We ran optB88-vdW on strontium incorporated on the lanthanum sublattice in barium lanthanum tantalum oxide (Ba₂LaTaO₆) (#148) (1 of 4 replaced) and found that its net spin moment of the cell is 1 μB and its largest spin moment on one atom is 0.061 μB.